DFT results

crystal, space group, system, theory, remark, result
interstitial N₂ in an amorphous In–Ga–Zn oxide with atomic ratio In:Ga:Zn = 2:2:1, -, "mean over sites beside voids, Fermi level at the conduction band minimum, against N2 gas", HSE06 (relaxed in HSE06), a learned potential made the glass; not checked against measurements; without dispersion, formation energy in charge state 0 1.20 eV
a-Ga-Zn-O (cation ratio Ga:Zn = 5:1), -, "O atom (bonded to 3 Ga; 4.00 Å from the defect) at interstitial H (charge -1; as H on metal; nearest metals Zn at 1.7 Å, Ga at 1.7 Å, Zn at 3.1 Å, Ga at 3.2 Å and Zn at 3.2 Å)", r²SCAN, "not checked against measurements; a learned potential made the glass; usually not the lowest form at this charge; includes a lasting rearrangement of the glass; without the cell's charged background, about 0.2 eV higher per unit of positive charge; with the core hole its sign may differ", initial-state O 1s binding energy relative to the average for oxygen in the defect-free film 0.52 eV; initial-state oxygen 1s core-electron binding energy minus that of the same atom without the defect -0.05 eV
alpha-quartz SiO₂, -, "Pt_Si defect, net spin 1 μB at charge -3 and 0 μB at charge -4", HISS, "one charge is never the lowest (negative U); an unsure charge correction; one vibration describes it poorly; such barriers missed their lab check, and real ones can be far lower", "height of the crossing point above the initial-state minimum in the configuration coordinate diagram, electron capture at q = -3 0.04 eV; Marcus barrier for electron capture in charge state -3 0.04 eV"
gaseous CH2NMe2, -, name: dimethylaminomethyl radical, PBE0-D3(BJ)//ωB97X-D3(BJ), not checked against measurements; the ion is at best metastable, first VDE of the corresponding monoanion 0.09 eV
the reaction SiH3I* → SiH2I* + H* on Si-terminated TaSi2(10-12), -, -, harmonic transition-state theory on r2SCAN+rVV10//rev-vdW-DF2, the same calculation in rev-vdW-DF2 missed its lab check on barriers; it probably has a faster way to split; the saddle is mainly another motion than the bond's breaking, "200 °C forward rate constant, log10(k/s⁻¹) 11.1; 300 °C forward rate constant, log10(k/s⁻¹) 11.3; 400 °C forward rate constant, log10(k/s⁻¹) 11.4; log10(k_rev/s⁻¹) at 300 °C, per site at unit coverages 1.9; log10 of the fraction of gas-phase collisions with the surface that lead to reaction at 300 °C -0.9"
a single Cu adatom on one layer of pseudomorphic Cu on Co(0001), -, -, RPBE, the added element's arrangement is assumed, "shortest distance to an Cu atom at the most stable adsorption site 2.42 Å; adatom height at the lowest-energy site, relative to the outermost atom of the clean surface 1.92 Å; Bader charge in the most favourable adsorption site 0.05 e; abs(ms) of the adatom from Hirshfeld partitioning, lowest-energy adsorption site 0.01 μB; ΔE(hcp − fcc) 0.011 eV"
low-density amorphous InGaZnO₄ (4.75 g/cm³), -, "96 O atoms, defect-free, quenched sample 7", r²SCAN, not checked against measurements; a learned potential made the glass, standard deviation of the initial-state O 1s core-level shift across atoms 0.35 eV; most negative O 1s core-level binding-energy shift from the average (initial-state approximation) -0.96 eV; largest positive deviation of the initial-state O 1s core-electron binding energy (CEBE) from its mean over the atoms 0.76 eV
an extra N atom in amorphous TaN, -, "mean over cells, no tunneling", r2SCAN + harmonic transition-state theory, "not checked against measurements; the glass itself settled at a site, which makes this unsure; a most stable site has a host atom moved to another place, and a lower one may have been missed; exchange with the host's own atoms wasn't searched, and may be easier; for H in metallic glasses such barriers are mostly above the measured ones; a learned potential made the glass; may be off by several orders of magnitude", base-10 logarithm of the diffusivity in m²/s at 25 °C -59.0; base-10 logarithm of the diffusivity in m²/s at 100 °C -48.4; base-10 logarithm of the diffusivity in m²/s at 400 °C -29.7
gas-phase dissociation MoEtCl → MoCl + C2H5, -, -, PBE0-D3(BJ)//ωB97X-D3(BJ), not checked against measurements, bond dissociation energy D_0 2.45 eV
polar orthorhombic Pca2₁ HfO₂ with Y on an Hf site paired with a vacant O site at the 180° domain wall on (100), -, "with the tetragonal pattern kept and the polar layers in register, charge +1, defect at (0, 0, 0) and (0.25, -0.25, -0.25) of the non-polar parent's cell, 3-fold O site, one defect per 51 Å² of wall", r2SCAN+rVV10, "not checked against measurements; the wall slides freely from some places; the fixed cell favours places midway through a step; the wall is held partway through a step, so it depends on the defects' spacing; uncorrected for its images' field, which can attract the wall", defect–domain-wall binding energy (positive = attractive) 0.500 eV
Si, -, "Mo_Si defect, charge -1, spin 1/2, about D2d symmetry, nucleus: Si with 4 Si at 2.35 to 2.36 Å, 3.87 Å from the atom with the most spin, mean of 4 alike", HSE06, the isotropic part lacks core polarization, Si-29 contact hyperfine constant -34.1 MHz; A_dip(²⁹Si) (A∥ = A_iso + 2A_dip) -1.95 MHz
"WCl5 adsorbed on Ir(111), with a quarter layer of O in fcc hollows (2×2)", -, "coverage 0.98 per nm², intact", rev-vdW-DF2, not checked against measurements; a bond of the surface opens, adsorption energy E_ads (negative = exothermic) -3.27 eV
chlorine substituting for oxygen in amorphous indium gallium oxide with In:Ga = 1:1, -, "at an O site originally bonded to Ga at 1.83 Å, In at 2.11 Å, In at 2.16 Å", HSE06 (relaxed in HSE06), a learned potential made the glass; not checked against measurements; one site in one model, (−1/+1) defect level below the bottom of the conduction band -0.88 eV
dissociative ionization of gaseous FeO by electron impact to form Fe⁺ + O + 2 e⁻, -, -, B2GP-PLYP-D3(BJ)//ωB97X-D3(BJ), not checked against measurements; the double hybrid and the other functionals disagree; a ground state's spin is unsure, thermochemical reaction threshold ΔE(0 K) 11.16 eV
w-GaN:Y with Y at 16.7% of cation sites, -, "(0001) film at +2% biaxial strain, one quasi-random Ga40Y8N48 cell, single domain", r2SCAN+rVV10, this method missed its lab check, "piezoelectric modulus d33,f of a laterally clamped film along the surface normal 6.73 pm/V"
bare β-Ga₂O₃ (010) surface, -, "Si atom (in C3H9Si; bonded to 3 C, and to O of the surface) of the adsorbed product of the step SiMe3(NMe2) → SiMe3* + NMe2*, coverage 0.73 per nm²", r2SCAN on r2SCAN+rVV10 geometries, "the surface is metastable, as it has a lower form; the product may have lower forms", "ground-state Bader charge of Si 2.89 e; final-state Bader charge of Si, including the core-hole charge 2.18 e; ΔN_Bader of the adsorbate (core-hole state minus ground state, overestimates charge transfer) 0.26"
Ir(acac)2 adsorbed on Si-terminated IrSi(011) (axes b < a < c), -, acac: acetylacetonate, r2SCAN+rVV10//rev-vdW-DF2, the same calculation in rev-vdW-DF2 missed its lab check, "ΔE_form (ref. Ir(s), CH₄(g), H₂O(g), H₂(g)) 9.34 eV"
beta-Si₃N₄, -, "Au_Si defect, charge 0, spin 1/2, about C1 symmetry, nucleus: Si with 4 N at 1.69 to 1.74 Å, 1.69 Å from the atom with the most spin, the lower in isotropic coupling's size of 2 such", r2SCAN on HSE06 geometries, the ground state is unsure; the isotropic part lacks core polarization, Si-29 contact hyperfine constant 11.2 MHz; A_dip(²⁹Si) (A∥ = A_iso + 2A_dip) -1.44 MHz
gas-phase reaction TiF4(PMe3) → TiF4 + PMe3, -, -, r2SCAN-D4//PBE0-D3(BJ), not checked against measurements, bond dissociation energy at 298 K (as an enthalpy) 65.5 kJ mol⁻¹
ZnSe, F-43m, "N on Se's site at the coherent twin boundary on (111), a rotation twin, charge -1", r²SCAN, -, "Q_Bader(N), site nearest the fault plane -1.48 e; nearest-neighbor distance of N on the site nearest the fault plane 1.962 Å; Bader charge on N in the bulk-like region far from the fault -1.47 e; distance between N and its closest neighboring atom, far from the fault 1.961 Å"
"α-phase Al₂O₃(0001) surface after hydroxylation, with an areal density of bridging OH of 15.3 nm⁻²", -, "reaction O-H* + Hf(MeCp)2Me(OMe) → O-Hf(MeCp)2(OMe)* + CH4 (first ligand exchange), 1.37 nm² cell", transition-state theory on r2SCAN+rVV10, this method missed its lab check on barriers, "log10 of the surface reaction rate constant in s⁻¹, starting from the adsorbed state, at 100 °C -9.6; log10 of the surface reaction rate constant in s⁻¹, starting from the adsorbed state, at 200 °C -4.8; log10 of the surface reaction rate constant in s⁻¹, starting from the adsorbed state, at 300 °C -1.7; log10 of the surface reaction rate constant in s⁻¹, starting from the adsorbed state, at 400 °C 0.5"
wurtzite Al0.67Sc0.33N with Y on 8.33% of the cation sites, -, "(0001) film at +3% biaxial strain, one quasi-random Al28Sc16Y4N48 cell", r2SCAN+rVV10, not checked against measurements, "low-frequency dielectric constant for E ⊥ c, clamped cell 10.56; ε∥(0) for E ∥ c at fixed strain 17.70"
o-HfO₂, "Pca2₁, no. 29", "Hᵢ defect, charge +1, C1 symmetry, local vibrational mode: the highest of 3, mainly a stretch of O-H", RPBE at r2SCAN's lattice, -, mode frequency (harmonic) 3474 cm-1
cyclo[C(C(C)(CH₃))CHCC(C)CHCH]* → cyclo[C(C(C)(CH₂))CHCC(C)CHCH]* + H* on Ru(101̄1), -, -, RPBE//rev-vdW-DF2, -, activation energy from the adsorbed reactant 1.01 eV
gas-phase reaction Pt(CH3)2(cod) → Pt(cod) + C2H6, -, "cod: 1,5-cyclooctadiene", RPBE//PBE0-D3(BJ), not checked against measurements, molar reaction enthalpy at 298 K 114.0 kJ mol⁻¹
zinc-blende InAs, F-43m, interstitial K, r2SCAN+rVV10 with HSE06 band edges, a lower state may be missing; this method missed its lab check, highest stable defect charge state 1 e; minimum stable charge state 0.00 e
Al1 Ni1, "Pm3̄m, no. 221", "vacancy-assisted Li migration, on Ni's site, paired with a vacancy of Ni, rich limits set by the pure elements or spontaneous vacancies, ignoring other compounds", PBEsol on r2SCAN geometries, the same calculation in r2SCAN missed its lab check; an upper bound; diffusion in real samples may be far faster, "activation energy of diffusion with equilibrium vacancies, Ni-rich 3.77 eV; activation energy of diffusion with equilibrium vacancies, Al-rich 2.65 eV"
SiO₂ glass with six Si atoms per OH group (represented by Si₃₆O₇₅H₆), -, "reaction Si-OH + HF → Si-F + H2O of one molecule with one Si-OH bond, at one 1.61 Å bond picked as typical, with the attacked Si bonded to 4 O, and the leaving O to 1 H and 1 Si at an angle of 124° to the bond", transition-state theory on r2SCAN+rVV10, not checked against measurements; the glass is a bond-switching model; may be several orders of magnitude too high; the highest of 2 saddles; no tunnelling or back reaction, "common logarithm of the rate constant in s⁻¹ at T = 25 °C, given a molecule neighboring the bond -7.4; log10 per-bond rate (s⁻¹, equilibrated with 1 bar of gas, 25 °C) -7.4"
the gas-phase reaction ZrCl3(OCH2CF3) → ZrCl3 + OCH2CF3, -, -, CCSD(T)//PBE0-D3(BJ), not checked against measurements, bond dissociation energy at 298 K (as an enthalpy) 491.5 kJ mol⁻¹
"amorphous SiOCN (hydrogen content 11 at.%, cell composition Si₄₀O₄₀N₁₈C₁₀H₁₄)", -, "reaction Si-C + H2O → Si-OH + H-C of one molecule with one Si-C bond, at one 1.88 Å bond picked as typical, with the attacked Si bonded to 2 O, 1 N and 1 C, and the leaving C to 4 Si at angles of 105°, 111° and 122° to the bond", PBE0-D3(BJ) on r2SCAN+rVV10 geometries, the glass is a bond-switching model, calculated HOMO–LUMO gap at Γ of the initial molecule-free cell 6.67 eV; calculated supercell band gap at Γ with the unreacted molecule nearby 6.68 eV; calculated E_LUMO − E_HOMO at Γ for the TS cell 6.45 eV; calculated zone-center band gap of the reacted supercell 6.56 eV
"ZrO₂ in the monoclinic P21/c structure, Sn content 3.12% of cation sites, uncompensated oxygen-vacancy content 1.56% of oxygen sites", -, "stress-free, one quasi-random Zr31SnO63 cell", HSE06 on r2SCAN+rVV10 geometries, not checked against measurements, "highest occupied level relative to that of the polar Pca2_1 phase, aligned at the anions 0.08 eV; conduction-band offset relative to the polar Pca21 phase (anion-aligned) -0.09 eV"
"clean TiN(100) versus NH₂/NH-terminated amorphous Si₃N₄ (4.3 and 4.3 nm⁻², respectively)", -, "initial uptake of (benzene)(1,3-cyclohexadiene)ruthenium after the inhibitor acetylacetone (enol) (100 Pa; a layer with a one-molecule gap in each cell wherever it stays), precursor at 10 Pa", transition-state theory on r2SCAN+rVV10 (no better than guessing on published processes), "this method missed its lab check on sticking probabilities; first steps on ideal surfaces, not a film's selectivity; one patch of a glass that a learned potential made; the limits are for a further step that takes 1 s or no time; the slab has a lower form; this approach missed its lab check on selectivity; uptake on Si3N4 may be too low; uptake on TiN(100) is rough", lower limit of log10 of the uptake rate on TiN(100) over that on Si₃N₄ at 150 °C -5.0; lower limit of log10 of the uptake rate on TiN(100) over that on Si₃N₄ at 250 °C -6.4; lower limit of log10 of the uptake rate on TiN(100) over that on Si₃N₄ at 350 °C -7.3; upper limit of lg(R_TiN(100)/R_Si₃N₄) at T = 150 °C 4.8; upper limit of lg(R_TiN(100)/R_Si₃N₄) at T = 250 °C 6.6; upper limit of lg(R_TiN(100)/R_Si₃N₄) at T = 350 °C 7.7